First-principles data

a-InGaZnO4 at a low density of 5.24 g/cm³, O atom (bonded to 1 In, 1 Ga and 1 Zn; 2.66 Å from the defect) at interstitial H (charge -1; as a hydroxyl; nearest metals In at 2.5 Å, In at 2.7 Å, Zn at 2.8 Å, In at 2.8 Å and In at 3.1 Å)
functional: LAK on r2SCAN geometries
remark: such values missed their lab check; a learned potential made the glass; metals trap two of the electrons, and in HSE06 such forms are almost never as stable as charge +1; includes a lasting rearrangement of the glass
NQCC C_Q for ¹⁷O: 4.12 MHz